DFT results

compound; space group; theory; net moment [μB per atom]; observed
Fr2MoBr6; Fm-3m, #225; r²SCAN+U+rVV10; 0.22; -
PdF3; R-3c, #167; r2SCAN; 0.25; PdF3 (phase not stated): saturation moment per atom 0.225 μB (4.2 K)
Zr2Co12Si7; P-6, #174; r2SCAN; 0.00; -
KAcCuO3; C2/m, #12; r2SCAN; 0.00; -
Li4U3NpS8; R-3m; r2SCAN; 0.81; -
CsK2ZrCl8; P2/m; r²SCAN+rVV10; 0.00; -
La4RuGa; C2/c, #15; r2SCAN; 0.18; -
Ba6PtZn; P-31c, #163; r2SCAN; 0.02; -